{"formula": "MnSn(BO3)2", "sg": "R-3", "xc": "r2SCAN+U", "D_calc [g/cm³]": 4.77, "lab value": "density 4.73 g/cm³ (tusionite, dolomite type, measured specific gravity)"}
{"formula": "Na3TlInGa", "sg": "Imm2", "xc": "DFT (r2SCAN)", "D_calc [g/cm³]": 5.40, "cohesive energy of the solid [eV per atom]": 1.92, "total density of states (TDOS) at E_F [per eV per atom]": 0.19}
{"formula": "Ba2AuAlSi2", "sg": "P-6m2", "xc": "DFT (r2SCAN)", "D_calc [g/cm³]": 5.53, "total density of states (TDOS) at E_F [per eV per atom]": 0.627}
{"formula": "BiMnO3", "sg": "C2/c", "xc": "r2SCAN+U", "D_calc [g/cm³]": 8.41, "lab value": "BiMnO3 (perovskite): density 8.43 g/cm³ (from unit-cell volume)"}